Calculated properties

Formula  Space group  Case  Functional  Density of states within about 0.4 eV of the Fermi energy [states/eV per atom]
PtCu6Zn  P-6m2, #187  gold incorporated on the copper sublattice (site 1 of 2), sublattice concentration 1/18  MS0  0.343